r2SCAN meta-GGA gives a random solid solution of Ga0.633Ir0.367As (space group F-43m) an average Ga–As bond length of 2.46 Å and an average Ir–As bond length of 2.38 Å.
r²SCAN+rVV10 predicts that a random alloy of Hg0.486Mg0.514Te (space group F-43m) has an average Hg–Te bond length of 2.83 Å and an average Mg–Te bond length of 2.78 Å.
r2SCAN meta-GGA predicts that a random solid solution of BeSSe (Se fraction 0.108) (space group F-43m) has an average Be–S bond length of 2.11 Å and an average Be–Se bond length of 2.20 Å.
r2SCAN meta-GGA predicts that a random solid solution of Ga0.5Sc0.5TaO4 (space group P2/c) has an average Ga–O bond length of 2.01 Å and an average Sc–O bond length of 2.10 Å.
r2SCAN meta-GGA gives a random solid solution of Co2Fe0.75Zr0.25Al (space group Fm-3m) an average Co–Fe bond length of 2.48 Å and an average Co–Zr bond length of 2.56 Å.
r2SCAN meta-GGA predicts that a random solid solution of Ti3.667V1.333Te4 (space group I4/m) has an average NN distance d(Ti–Ti) of 2.90 Å, an average Ti–V bond length of 2.90 Å, an average Ti–Te bond length of 2.87 Å, an average NN distance d(V–V) of 2.87 Å and an average V–Te bond length of 2.83 Å.
r2SCAN meta-GGA gives a random alloy of Mo0.75Cr0.25P4 (space group C2/c) an average Mo–P bond length of 2.43 Å and an average Cr–P bond length of 2.36 Å.
r2SCAN meta-GGA gives a random solid solution of Sc0.733Np0.267N (space group Fm-3m) an average Sc–N bond length of 2.30 Å and an average Np–N bond length of 2.37 Å.
r2SCAN meta-GGA predicts that a random alloy of Sc0.75Mg0.25B2 (space group P6/mmm) has an average Sc–B bond length of 2.52 Å and an average Mg–B bond length of 2.53 Å.
r²SCAN+rVV10 gives a random solid solution of HgZnSe (Hg fraction 0.886) (space group F-43m) an average Hg–Se bond length of 2.66 Å and an average Zn–Se bond length of 2.46 Å.
r²SCAN+rVV10 predicts that a random solid solution of Bi4Ge0.2Sn0.8Te7 (space group P-3m1) has an average Ge–Te bond length of 3.03 Å and an average Sn–Te bond length of 3.14 Å.
r2SCAN meta-GGA predicts that a random alloy of Gd3Nb0.2Sb0.8O7 (space group Cmcm) has an average Nb–O bond length of 1.99 Å and an average Sb–O bond length of 1.99 Å.
r²SCAN+U predicts that a random solid solution of BaCr0.5Co0.5P2O7 (space group P-1) has an average Cr–O bond length of 2.11 Å and an average Co–O bond length of 2.07 Å.
r2SCAN meta-GGA gives a random solid solution of Ca3Ge0.619Sn0.381O (space group Pm-3m) an average Ca–Ge bond length of 3.34 Å and an average Ca–Sn bond length of 3.38 Å.
r²SCAN+U gives a random solid solution of YV0.75Fe0.25O3 (space group Pnma) an average V–O bond length of 2.01 Å and an average Fe–O bond length of 2.03 Å.
r²SCAN+U gives a random alloy of Ta2V0.667Mg0.333O6 (space group P42/mnm) an average V–O bond length of 2.12 Å and an average Mg–O bond length of 2.10 Å.
r2SCAN meta-GGA predicts that a random solid solution of La3Ir0.625Ta0.375O7 (space group Cmcm) has an average Ir–O bond length of 1.98 Å and an average Ta–O bond length of 2.00 Å.
r²SCAN+rVV10 predicts that a random alloy of Sn0.63Hf0.37Se2 (space group P-3m1) has an average Sn–Se bond length of 2.71 Å and an average Hf–Se bond length of 2.69 Å.
r2SCAN meta-GGA predicts that a random solid solution of Ba3V1.5P0.5O8 (space group R-3m) has an average V–O bond length of 1.71 Å and an average P–O bond length of 1.55 Å.
r2SCAN meta-GGA gives a random solid solution of Zr0.25Hf0.75CuSi2 (space group P4/nmm) an average Zr–Cu bond length of 3.02 Å, an average Zr–Si bond length of 2.77 Å, an average Hf–Cu bond length of 3.01 Å and an average Hf–Si bond length of 2.76 Å.
r²SCAN+U gives a random alloy of V0.5Rh1.5O3 (space group R-3c) an average V–O bond length of 2.03 Å and an average Rh–O bond length of 2.05 Å.
r2SCAN meta-GGA predicts that a random solid solution of LuV0.75As0.25O4 (space group I4_1/amd) has an average V–O bond length of 1.71 Å and an average As–O bond length of 1.69 Å.
r²SCAN+rVV10 predicts that a random solid solution of W0.625Cr0.375Te2 (space group P6_3/mmc) has an average W–Te bond length of 2.73 Å and an average Cr–Te bond length of 2.69 Å.
r2SCAN meta-GGA predicts that a random solid solution of Cu0.25Ag0.75AlSe2 (space group I-42d) has an average Cu–Se bond length of 2.46 Å and an average Ag–Se bond length of 2.65 Å.